Calculated properties

With ωB97M-V//ωB97X-D3(BJ), we obtain for the gas-phase dissociation MgEtCl⁺ → MgCl⁺ + C2H5 (remark: not checked against measurements) an E_diss at 0 K of 1.57 eV.
With ωB97M-V//ωB97X-D3(BJ), we obtain for the gas-phase dissociation ZnEt(NCO)⁻ → Zn(NCO) + C2H5⁻ (remark: not checked against measurements) an E_diss at 0 K of 3.59 eV.
With ωB97M-V//ωB97X-D3(BJ), we obtain for the dissociation of gas-phase HF⁺ into F⁺ and H (remark: not checked against measurements) an E_diss at 0 K of 7.31 eV.
With ωB97M-V//ωB97X-D3(BJ), we obtain for the gas-phase dissociation Sn(dmamp)⁺ → Sn⁺ + dmamp (dmamp: 1-dimethylamino-2-methyl-2-propoxo) (remark: not checked against measurements) an E_diss at 0 K of 5.44 eV.
With ωB97M-V//ωB97X-D3(BJ), we obtain for gas-phase bond cleavage in RhO(OH)2⁻ yielding Rh(OH)2 + O⁻ (remark: not checked against measurements; unsure, as CCSD(T) disagrees; a ground state's spin is unsure) an E_diss at 0 K of 4.23 eV.
With ωB97M-V//ωB97X-D3(BJ), we obtain for the gas-phase dissociation SnMe2(tBu)⁻ → SnMe(tBu)⁻ + CH3 (remark: not checked against measurements) an E_diss at 0 K of 2.54 eV.
Calculations on gas-phase bond cleavage in CaH2⁻ yielding CaH + H⁻ with ωB97M-V//ωB97X-D3(BJ) (remark: not checked against measurements) yield an E_diss at 0 K of 2.36 eV.
With ωB97M-V//ωB97X-D3(BJ), we obtain for the gas-phase dissociation GeH2(AsH3)⁺ → GeH2⁺ (as loosely held pieces) + AsH3 (remark: not checked against measurements) an E_diss at 0 K of 1.69 eV.
With ωB97M-V//ωB97X-D3(BJ), we obtain for the gas-phase dissociation InMe(nPr)⁺ → In(nPr) + CH3⁺ (remark: not checked against measurements) an E_diss at 0 K of 5.26 eV.
Calculations on the gas-phase reaction In(SH)3⁻ → In(SH)2⁻ + SH with ωB97M-V//ωB97X-D3(BJ) (remark: not checked against measurements) yield an E_diss at 0 K of 1.96 eV.
With ωB97M-V//ωB97X-D3(BJ), we obtain for the gas-phase dissociation ZrCp2Me⁺ → ZrCp2⁺ + CH3 (remark: not checked against measurements) an E_diss at 0 K of 2.44 eV.
With ωB97M-V//ωB97X-D3(BJ), we obtain for the gas-phase dissociation Rh(CO)(PH3)⁺ → Rh(CO) + PH3⁺ (remark: not checked against measurements; a ground state's spin is unsure) an E_diss at 0 K of 4.10 eV.
With ωB97M-V//ωB97X-D3(BJ), we obtain for the gas-phase dissociation SnEtCl3⁻ → SnEtCl2⁻ + Cl (remark: not checked against measurements) an E_diss at 0 K of 2.43 eV.
With ωB97M-V//ωB97X-D3(BJ), we obtain for the gas-phase dissociation SiCl3(OMe)⁻ → SiCl3⁻ + OCH3 (remark: not checked against measurements) an E_diss at 0 K of 2.32 eV.
Calculations on the gas-phase dissociation AlMe(SH)⁻ → AlMe + SH⁻ with ωB97M-V//ωB97X-D3(BJ) (remark: not checked against measurements) yield an E_diss at 0 K of 1.66 eV.
With ωB97M-V//ωB97X-D3(BJ), we obtain for the gas-phase dissociation TaMe2⁻ → TaMe + CH3⁻ (remark: not checked against measurements; a ground state's spin is unsure) an E_diss at 0 K of 3.45 eV.
Calculations on gas-phase bond cleavage in TeO2Br⁻ yielding TeOBr + O⁻ with ωB97M-V//ωB97X-D3(BJ) (remark: not checked against measurements) yield an E_diss at 0 K of 5.27 eV.
Calculations on the gas-phase dissociation ZrCl3(OCH2CF3)⁺ (rearranged) → ZrCl2(OCH2CF3)⁺ (rearranged) + Cl with ωB97M-V//ωB97X-D3(BJ) (remark: not checked against measurements) yield an E_diss at 0 K of 1.22 eV.
Calculations on the gas-phase dissociation SnH3(SMe)⁺ → SnH3 + SMe⁺ with ωB97M-V//ωB97X-D3(BJ) (remark: not checked against measurements) yield an E_diss at 0 K of 3.52 eV.
With ωB97M-V//ωB97X-D3(BJ), we obtain for the gas-phase dissociation GaCpCl2⁺ (rearranged) → GaCl2 + Cp⁺ (remark: not checked against measurements) an E_diss at 0 K of 2.42 eV.
With ωB97M-V//ωB97X-D3(BJ), we obtain for the gas-phase dissociation ZrCl(OMe)3⁺ → ZrCl(OMe)2⁺ + OCH3 (remark: not checked against measurements) an E_diss at 0 K of 1.87 eV.
Calculations on the gas-phase dissociation MoCl2Br2⁺ → MoClBr2⁺ + Cl with ωB97M-V//ωB97X-D3(BJ) (remark: not checked against measurements) yield an E_diss at 0 K of 3.46 eV.
With ωB97M-V//ωB97X-D3(BJ), we obtain for the gas-phase reaction GeH(OH)2⁻ → GeH(OH)⁻ + OH (remark: not checked against measurements) an E_diss at 0 K of 4.10 eV.
Calculations on InH3(C2H4)⁺(g) dissociating from its rearranged geometry to InH2(C2H4)(g) and H⁺(g) with ωB97M-V//ωB97X-D3(BJ) (remark: not checked against measurements) yield an E_diss at 0 K of 8.95 eV.